When tetragonal lanthanum orthoantimonate (I41/a) is calculated with PBEsol, the formation energy is -2.41 eV atom⁻¹.